With hybrid DFT (HSE06), we obtain for neutral Al(In) (site 1 of 2) in Al3Ga2In2N7 (Cm) (28-atom cell) a mean outward NN displacement Δr around the defect of -0.201 Å and a largest host-atom relaxation distance of 0.211 Å.
Calculations on neutral V(Ni) in Ni2Co (Immm) (27-atom cell) with DFT (r2SCAN) yield a mean outward NN displacement Δr around the defect of -0.019 Å and a largest host-atom relaxation distance of 0.034 Å.
Calculations on neutral V(Al) in AlZnPd4Zr2 (P-3m1) (72-atom cell) with DFT (r2SCAN) yield a mean outward NN displacement Δr around the defect of -0.037 Å and a largest host-atom relaxation distance of 0.074 Å.
Calculations on neutral Sn(Te) (next to 2 Re and 1 Sn) in SnRe3S4Te4 (R3m) (24-atom cell) with DFT (r2SCAN) yield a mean outward NN displacement Δr around the defect of 0.018 Å and a largest host-atom relaxation distance of 0.221 Å.
With DFT (r2SCAN), we obtain for a neutral Ge-on-Fe antisite in FeCo5Ge3 (P63/mcm) (36-atom cell) a mean outward NN displacement Δr around the defect of 0.009 Å and a largest host-atom relaxation distance of 0.120 Å.
Calculations on neutral Sc(Al) (8-fold site) in Al3MoSc4 (I4/mmm) (32-atom cell) with DFT (r2SCAN) yield a mean outward NN displacement Δr around the defect of 0.097 Å and a largest host-atom relaxation distance of 0.204 Å.
With DFT (r2SCAN), we obtain for neutral V(Te) (site 1 of 8) in Pd2PtHfTe8 (P3m1) (36-atom cell) a mean outward NN displacement Δr around the defect of 0.028 Å and a largest host-atom relaxation distance of 0.154 Å.
With DFT (r2SCAN), we obtain for neutral V(Ir) in Sn3RhIr2Mg3 (P-62m) (27-atom cell) a mean outward NN displacement Δr around the defect of 0.031 Å and a largest host-atom relaxation distance of 0.156 Å.
Calculations on neutral V(As) (next to 4 Al) in Al5InAs6 (C2) (48-atom cell) with hybrid DFT (HSE06) yield a mean outward NN displacement Δr around the defect of -0.207 Å and a largest host-atom relaxation distance of 0.512 Å.
With DFT (r2SCAN), we obtain for neutral Pd(Zr) in PdIr2Zr (P4/mmm) (32-atom cell) a mean outward NN displacement Δr around the defect of -0.029 Å and a largest host-atom relaxation distance of 0.032 Å.
Calculations on a neutral Co vacancy (site 2 of 2) in Co2Pt (Pnma) (24-atom cell) with DFT (r2SCAN) yield a mean outward NN displacement Δr around the defect of -0.012 Å and a largest host-atom relaxation distance of 0.137 Å.
Calculations on a neutral Co-on-Ni antisite (site 1 of 4) in Co3Ni4Al7 (Pm) (28-atom cell) with DFT (r2SCAN) (remark: doubtful: the cells may be in different spin or electronic states, so their differences needn't come from the stated change) yield a mean outward NN displacement Δr around the defect of -0.008 Å and a largest host-atom relaxation distance of 0.056 Å.
Calculations on neutral V(Tl) in PdTl2Br4 (P4/mmm) (28-atom cell) with DFT (r2SCAN) yield a mean outward NN displacement Δr around the defect of 0.057 Å and a largest host-atom relaxation distance of 0.180 Å.
Calculations on neutral V(Ti) (site 1 of 2) in CrTi2Zr2N5 (R3m) (40-atom cell) with DFT (r2SCAN) yield a mean outward NN displacement Δr around the defect of 0.101 Å and a largest host-atom relaxation distance of 0.103 Å.
With DFT (r2SCAN), we obtain for neutral V(Ni) in NiCoLa2N (P4/mmm) (30-atom cell) a mean outward NN displacement Δr around the defect of 0.042 Å and a largest host-atom relaxation distance of 0.135 Å.
With hybrid DFT (HSE06), we obtain for neutral Ti(Ge) (site 2 of 2) in ordered Hf0.5Ti0.5GeO4 (Imm2) (24-atom cell) a mean outward NN displacement Δr around the defect of 0.041 Å and a largest host-atom relaxation distance of 0.066 Å.